formula  symmetry  system  method  remark  result
clean rutile TiO2(110)  -  ordered monolayer of the amine C10H6F17N (R-NH2 → RNH2*, R = 1H,1H,2H,2H-perfluorodecyl), 2-molecule cell, 2.09 molecules/nm²  rev-vdW-DF2  not checked against measurements; sensitive to the slab's thickness  reaction energy per molecule (from the uncoated surface and the gas, negative if favourable) -2.03 eV; reaction energy per area (from the uncoated surface and the gas, negative if favourable) -4.2 eV/nm²
otherwise clean InP(111)A (2×2)  -  reaction AsH3(g) + CH3* → AsH2* + CH4(g) (exchange with a surface group; the molecule's H atom bonds to the surface group's C atom, and the rest of the molecule stays on the surface) at a surface In atom, H bonded to a neighbouring P, A = 1.80 nm² per cell  rev-vdW-DF2//r2SCAN+rVV10  not checked against measurements  activation barrier (from the adsorbed state) 0.82 eV; transition-state energy (relative to the separated reactants) 0.46 eV; reverse barrier (from the adsorbed products) 1.71 eV
4H-SiC  -  arsenic incorporated on the silicon sublattice adjacent to boron incorporated on the carbon sublattice (As_{Si}–B_{C}), 4H polytype, charge +1, spin 1/2, on the quasi-cubic site of C and the quasi-cubic site of Si, about C1 symmetry, nucleus: Si with 4 C at 1.88 to 1.91 Å, 4.77 Å from the atom with the most spin  PBEsol on HSE06 geometries  probably depends on the cell's size  net spin on the atom (in its Voronoi cell) 0.012 electrons
bare Ta(110) slab  -  surface Ta atom (bonded to 10 Ta, and to C and F of the adsorbate; 0.1 Å above the adsorbate-free surface's top heavy atom; one of 3 alike) beside reacted hexafluorobutadiene (split into 4 × F (on Ta) and C4F2 (on Ta)), surface concentration Γ = 0.81 nm⁻²  r2SCAN ΔSCF on r2SCAN+rVV10 geometries  its lab check passed, but had no case like this; other products may be lower  core-level Ta 4f7/2 binding energy (from the Fermi level, calibrated to one measured line) 22.30 eV; core-level Ta 4f7/2 binding-energy shift (relative to the substrate's own line) 0.74 eV; initial-state part of the Ta 4f7/2 shift (relative to the substrate's own line) 0.78 eV; final-state (screening) part of the Ta 4f7/2 shift (relative to the substrate's own line) -0.04 eV
thermal ABC-type ALD of CoSi2 (A = Co2(CO)8, B = SiCl4, C = H2) on Co/Si-terminated CoSi2(110)  -  doses: 10 Pa for 2 s then 100 Pa for 10 s then 100 Pa for 10 s, with 5 s purges  a mean-field microkinetic model on RPBE//rev-vdW-DF2 (worse than guessing on published processes)  this model missed its lab check; growth from the precursor alone may be false; the model has no sink for the precursor's carbon, so any that stays limits growth; no growth of CoSi2; that may be false, as this functional puts deposition too far uphill; not yet steady  net Co growth per cycle (100 °C) 0.015 atoms/nm²; net Si growth per cycle (100 °C) 0.00 atoms/nm²
wurtzite ZnO  -  bromine incorporated on the oxygen sublattice (Br_{O}), defect charge +1, conc. 1E20 cm-3, w/o free-carrier scattering, directional avg.  PBEsol (partly with r2SCAN force constants) + T-matrix and Boltzmann transport  the same calculation in r2SCAN missed its lab check on dopants that give free carriers; the defect's scattering is probably a little low  lattice thermal conductivity at 300 K (free paths limited by boundaries to 20 nm) 8.32 W/(m K); lattice thermal conductivity at 300 K (free paths limited by boundaries to 100 nm) 14.3 W/(m K); lattice thermal conductivity at 300 K (free paths limited by boundaries to 1000 nm) 21.2 W/(m K)
substitutional Pd at the Ir site 3.5 Å below the Si-terminated IrSi(011) surface  -  axis convention b < a < c  rev-vdW-DF2  this method missed its lab check on pure metals  substitution energy (Pd taken from solid Pd, Ir returned to solid Ir) -0.16 eV
aqueous-phase Ga–O bond scission by HF + H3O⁺ in the Ga2O3 model cluster GaF2(H2O)-OGa(OH)2(H2O)  -  route starting with metal binding of the new group, in 1 M pre-associated etchant with 3 extra explicit solvent waters  ωB97M-V/SMD//B3LYP-D4  this method missed its lab check; includes the metal's uptake of water; the metal may hold too few waters; forms with a further bridge, which can be much lower, were left out  electronic energy of the reactant complex relative to the separated reactants -155.7 kJ/mol; electronic energy of the first transition state relative to the separated reactants (Ga-F forms and H transfer) -132.4 kJ/mol; electronic energy of the first intermediate relative to the separated reactants (with the bond whole and a new group other than water on the metal) -176.8 kJ/mol; electronic energy of the second transition state relative to the separated reactants (H transfer) -117.5 kJ/mol; electronic energy of the second intermediate relative to the separated reactants (with the bond whole and a new group other than water on the metal) -131.4 kJ/mol; electronic energy of the third transition state relative to the separated reactants (Ga-O breaks and H transfer) -116.7 kJ/mol
alpha-Al2O3  R-3c  interstitial O next to interstitial O, charge +2, C1 symmetry  PBEsol at r2SCAN's lattice  -  bond length O-O (the shortest at the defect) 1.359 Å; bond length O-O (the 2nd shortest at the defect) 1.356 Å
an extra Ga atom in amorphous SiOₓ with x = 1.75  -  charge 0, mean over cells' lowest sites  r2SCAN  the glass is a bond-switching model  net spin moment 1 μB
bixbyite In2O3(111) with a bridging hydroxyl coverage of 3.4 OH/nm²  -  reaction O-H* + O-InMe2* → (O)2InMe* + CH4 (later ligand exchange; following O-H* + InMe3 → O-InMe2* + CH4; the grafted In is bonded to one O and one OH of the surface), surface cell area 1.78 nm²  ωB97M-V//r2SCAN+rVV10  not checked against measurements  reaction energy (to the separated products, at the best site found) 0.47 eV
gas-phase dissociative electron attachment e⁻ + LaH(NEtMe)2 → La(NEtMe)2 + H⁻  -  -  r2SCAN-D4//ωB97X-D3(BJ)  not checked against measurements  thermochemical threshold energy at 0 K 2.17 eV